Simulation summary

compound	space group	method	bare intraband plasma frequency ħω_p [eV]	minimum unscreened ħω_p over polarizations [eV]	lowest plasmon energy [eV]	solar-weighted absorptance of an optically thick sample [%]	luminous transmittance of a 10 nm thick film [%]	width of the hyperbolic region [eV]
Sc2Pt4AlGe	Amm2	r2SCAN	3.51	2.35	12.94	49	22	0.00
tetragonal Al<sub>2</sub>HfV	P4/mmm	r2SCAN	3.55	3.32	16.34	42	23	0.00